DFT results

* FePt₆Ni in P4/mmm: GGA-PBEsol D(E) averaged from about 0.4 eV below to about 0.4 eV above E_F 1.245 states/eV per atom, DOS spin polarization near E_F -15.97 %, maximum site-projected spin moment 3.142 μ_B
* LaYO₂Te in I4mm, -2.4% (001) biaxial strain, out-of-plane dimension fixed: SevenNet-0 (machine-learned potential) ΔE vs. the undeformed cell 14.00 meV atom⁻¹, mean in-plane stress (negative in compression) -4.557 GPa
* HfNbS₄ in P3̄m1, ε = +2.4% along [11̄00], all other strain components zero: r2SCAN+rVV10 average nearest-neighbor distance 2.514 Å, shortest bond length from Hf to its first coordination sphere 2.520 Å, distance from hafnium to the furthest atom in its first coordination sphere 2.537 Å
* MnTe in P63/mmc, +2% biaxial strain in the (0001) plane, other dimensions held: GGA-PBEsol magnetic moment per atom 0.00 μB/atom